Task: estimate the r²SCAN on HSE06 geometries result for Co on B's site in BN [F-43m] (charge 0, spin 1, about Cs symmetry, nucleus: B with 4 N at 1.55 to 1.58 Å, 2.58 Å from the atom with the most spin, mean of 2 alike).
Answer: CQ(¹¹B) -0.22 MHz and net unpaired spin inside the atomic Voronoi polyhedron 0.003 electrons